First-principles data

[r2SCAN] kononovite (NaMgSO4F): net spin moment = 0.00 μ_B/atom
[r2SCAN] RhSc6Te2 (#189) (remark: the magnetic order is undecided): net spin moment = 0.11 μ_B/atom